Simulation summary

r2SCAN run on Tl4WO5 (#85) finished: theoretical min. direct gap = 2.27 eV
r2SCAN+rVV10 run on KSrMg2Sn2 (#129) finished: volume = 31 Å3/atom
r2SCAN run on FeAlN2 (#156) finished: ρ = 4.24 g cm⁻³, energy relative to the most stable decomposition products = 65 meV/atom, atomisation energy per atom = 5.28 eV/atom
r2SCAN run on Ti6NiSb6 (#189) finished: incompressibility = 105 GPa
r2SCAN+U+rVV10 run on Mo2Tc2O13 (#36) finished: incompressibility = 24 GPa
r2SCAN run on CrNbO (#129) finished: net magnetic moment μ = 0.0 μB per atom
HSE06 run on lutetium orthoaluminate (#206) finished: theoretical min. direct gap = 6.41 eV
r2SCAN+rVV10 run on MgCdTe2 (#155) finished: net magnetic moment μ = 0.0 μB per atom
r2SCAN run on double perovskite strontium aluminum niobate finished: ion-clamped dielectric constant (r²SCAN) = 4.21
r2SCAN run on Pd3Pb3Bi4 (110) (#97), slab: large finished: r²SCAN ΔE_ads(H) = -0.10 eV, ΔE_ads(CO) at the r²SCAN level = -0.95 eV, r2SCAN adsorption energy of H relative to that of CO = 0.86 eV
r2SCAN run on TbCu4Ag (#216) (remark: 4f levels left out) finished: theoretical band-gap energy = 0.0 eV
r2SCAN run on Ba2SrO(O2)2 (#139) finished: net magnetic moment μ = 0.0 μB per atom